* InGaS2, sheet: PBEsol (remark: doubtful) electron affinity (EA) 4.5 eV
* In2TeSe, sheet: HSE06@PBE (remark: doubtful) electron affinity (EA) 4.1 eV
* ordered InSe₀.₅S₀.₅, two-dimensional crystal, +0.5% biaxial strain in its plane: r2SCAN (remark: doubtful) electron affinity (EA) 4.4 eV
* YLuCl₆, two-dimensional crystal, +0.75% biaxial strain in its plane: HSE06@PBE electron affinity (EA) 2.5 eV
* ordered Cd₀.₅Zn₀.₅Cl₂, two-dimensional crystal, +2% biaxial strain in its plane: PBE electron affinity (EA) 4.1 eV
* SnPtSe₄, two-dimensional crystal, +2.25% biaxial strain in its plane: rVV10 electron affinity (EA) 4.8 eV
* ordered ZnSe₀.₇₅Te₀.₂₅, two-dimensional crystal: PBEsol (remark: doubtful) electron affinity (EA) 3.7 eV
* ordered Hf₀.₅Zr₀.₅S₂, two-dimensional crystal, +3% biaxial strain in its plane: PBE electron affinity (EA) 5.3 eV